When Mo substituting for Ti in TiNbSi2As2 in P4mm (1 in 4) is calculated with PET-OMat-S (machine-learned potential), the substitution energy is 0.75 eV.
When an In-for-Sn substitution (In_Sn) in ZnAl2SnN4 in Pm, monoclinic (site fraction 1/4) is calculated with DFT (LDA) (remark: doubtful: it includes the strain energy of another functional's geometry), the substitution energy is 1.10 eV.
We ran DFT-PBEsol on Zn substituting for Fe (site 2 of 4) in Y3TiFe8 in Cm (1 in 24) (remark: doubtful) and found that its substitution energy is -0.03 eV.
When a Mg-for-Ga substitution (Mg_Ga) (next to 1 As and 3 P) in In4Ga2P3As3 in Pm, monoclinic (site fraction 1/4) is calculated with optB88-vdW (remark: doubtful: it includes the strain energy of another functional's geometry), the substitution energy is -0.16 eV.
We ran r²SCAN+D3(BJ)-ATM on a Te-for-Mg substitution (Te_Mg) in MgCu2SiS4 in Pmn2_1, orthorhombic (site fraction 1/4) and found that its substitution energy is 5.01 eV.
When an Al-for-Ga substitution (Al_Ga) in Ti5Ru4Ga in P4/mmm, tetragonal (site fraction 1/4) is calculated with r²SCAN-L (remark: doubtful: it includes the strain energy of another functional's geometry), the substitution energy is 0.06 eV.
We ran DFT-PBEsol on a Mo-for-Ti substitution (Mo_Ti) in Ti2Pt9In in P4/mmm, tetragonal (site fraction 1/4) and found that its substitution energy is 2.92 eV.
When a Ni-for-Cu substitution (Ni_Cu) in AgCuHgGeS4 in I-4, tetragonal (site fraction 1/4) is calculated with MACE-MPA-0 (machine-learned potential), the substitution energy is 0.31 eV.
When a Ge-for-As substitution (Ge_As) (site 1 of 5) in Ga3Al4P2As5 in R3m, rhombohedral (site fraction 1/15) is calculated with DFT-PBEsol, the substitution energy is 1.19 eV.
When a Zr-for-Hf substitution (Zr_Hf) (site 1 of 2) in CaHf4S8 in R-3m, rhombohedral (site fraction 1/8) is calculated with OFR2 (remark: doubtful: it includes the strain energy of another functional's geometry), the substitution energy is -0.13 eV.
When an In-for-Mg substitution (In_Mg) (next to 4 Mg and 4 Zr) in Mg2ZrRh in F-43m, cubic (site fraction 1/16) is calculated with DFT-HSE06, the substitution energy is -0.73 eV.
We ran DFT-HSE06 on a Co-for-Fe substitution (Co_Fe) (14-fold site) in Fe4Al3B2 in P4/mmm, tetragonal (site fraction 1/16) and found that its substitution energy is -1.16 eV.
When a N-for-S substitution (N_S) (site 2 of 5) in CdZn7S5Se3 in P3m1, trigonal (site fraction 1/15) is calculated with DFT-HSE06 (remark: doubtful: it includes the strain energy of another functional's geometry), the substitution energy is 4.49 eV.
We ran DFT-PBEsol on Li substituting for Mn (next to 12 Ni) in Mn2FeCo2Ni7 in P4mm (1 in 8) and found that its substitution energy is 0.47 eV.
When a Si-for-P substitution (Si_P) (site 5 of 6) in Ga4P3As in Pm, monoclinic (site fraction 1/12) is calculated with mBEEF (remark: doubtful: it includes the strain energy of another functional's geometry), the substitution energy is 1.98 eV.
When Ag substituting for Nb in Ba2LaNbO6 in C2/m (1 in 4) is calculated with BLYP (remark: doubtful: it includes the strain energy of another functional's geometry), the substitution energy is 11.88 eV.
When a Ge-for-Sb substitution (Ge_Sb) (site 4 of 6) in a sheet of Sb2SSeTe (site fraction 1/18) is calculated with r²SCAN+SOC (remark: doubtful: it includes the strain energy of another functional's geometry), the substitution energy is 0.18 eV.
We ran DFT-HSE06 on a Na-for-K substitution (Na_K) in KInH in R-3m, rhombohedral (site fraction 1/8) (remark: doubtful: it includes the strain energy of another functional's geometry) and found that its substitution energy is 0.35 eV.
We ran DFT-HSE06 on F substituting for N (site 4 of 4) in HfZr7N8 in C2/m (1 in 24) and found that its substitution energy is 0.62 eV.
When a Zn-for-Pd substitution (Zn_Pd) (site 1 of 4) in Ca2Pd9Bi in P4/mmm, tetragonal (site fraction 1/18) is calculated with PET-OMat-S (machine-learned potential), the substitution energy is -0.06 eV.
When a Br-for-S substitution (Br_S) in HfSTe in P2_1/m, monoclinic (site fraction 1/8) is calculated with r²SCAN+D3(BJ), the substitution energy is 0.59 eV.
We ran r²SCAN+D3(BJ) on a S-for-N substitution (S_N) in LaZrNO2 in Pnma, orthorhombic (site fraction 1/8) and found that its substitution energy is 0.73 eV.
We ran DFT-PBEsol on a Ca-for-Tm substitution (Ca_Tm) in TmIr2 in Fd-3m, cubic (site fraction 1/8) and found that its substitution energy is 0.72 eV.
When P substituting for C in rock-salt NbC in Fm-3m (1 in 27) is calculated with r²SCAN+D3(BJ)-ATM (remark: doubtful), the substitution energy is 1.39 eV.